First-principles data

Crystal & Symmetry & Case & Method & Remark & Result \\
\hline
Ta$_2$Nb$_4$AsP$_5$ & Imm2, no. 44 & $\mathrm{Zr_{Nb}}$ (site 4 of 4), 12.5% Zr & r2SCAN & - & lattice constant a 3.367 Å; lattice constant b 3.361 Å; lattice constant c 34.73 Å; mean distance from the doped site to its 6 nearest neighbours 2.594 Å; change in volume per atom 1.353 % \\
thortveitite-type Sc$_2$Ge$_2$O$_7$ & C2/m, no. 12 & - & SevenNet-l3i5 (machine-learned potential) & - & formation energy -2.54 eV per atom \\
Cd2STe & P3m1 & (11-20) surface, 4.3 Å film & PBEsol & doubtful: it includes the strain energy of another functional's geometry & surface energy 0.22 J/m² \\
eta2-AlCu & C2/m & (010) surface, 4.0 Å film & r2SCAN & - & surface energy 1.41 J/m² \\
LiFeAs & P4/nmm, no. 129 & $\mathrm{Zn_{Li}}$, 12.5% Zn & PBE & doubtful & lattice constant a 3.789 Å; lattice constant c 6.082 Å; mean distance from the doped site to its 9 nearest neighbours 2.709 Å; change in volume per atom -0.192 % \\
Ge15Si & P3m1 & neutral Ge vacancy (site 10 of 15), 48-atom cell, Si-rich & PBE & - & formation energy 2.24 eV \\
PtNiSi2 & Pmn21 & (010) surface, 10.8 Å film & PBEsol & doubtful: it includes the strain energy of another functional's geometry & surface energy 2.05 J/m² \\
blue gold (AuIn$_2$) & - & - & PBEsol & - & density of states within about 0.2 eV of the Fermi level 0.339 states/eV per atom; mean Fermi velocity 11.71 10⁵ m/s \\
Ti$_2$O & - & thin film exposing the (10$\bar{1}$0) face, about 10 Å thick & PBE & - & density of states within about 0.2 eV of the Fermi level 1.249 states/eV per atom \\
α-quartz GeO$_2$ & - & (0001) slab, 9.5 Å film & RPBE & doubtful: it includes the strain energy of another functional's geometry & surface energy 0.65 J/m² \\
SrF$_2$ & - & thin film exposing the (111) face, about 10 Å thick, with H for the outermost F & r2SCAN & - & ionization potential 5.88 eV \\
TiWSi$_4$ & F222, no. 22 & (1 1 0) slab, 4.0 Å film & PBEsol & - & density of states within about 0.2 eV of the Fermi level 0.602 states/eV per atom \\
GaS & - & neutral $\mathrm{V_{S}}$ in a sheet, 36-atom cell & PBE & - & ionization potential 5.92 eV \\
Ca$_2$SeTe & R3m, no. 160 & (11$\bar{2}$0) slab, 7.1 Å film & PBEsol & - & calculated band gap 2.22 eV \\
Hf$_2$ZrTiO$_8$ & P$\bar{4}$2m, no. 111 & - & PBE+U & - & calculated widest gap near the Fermi level 3.821 eV; calculated gap between filled and empty levels 3.821 eV \\
TaWMoP$_3$ & Amm2, no. 38 & (0 1 0) slab, 9.7 Å film & PBEsol & - & mean distance to the nearest neighbour 2.436 Å; distance between the film's outermost nuclei 8.601 Å; shortest distance between two atoms 2.377 Å \\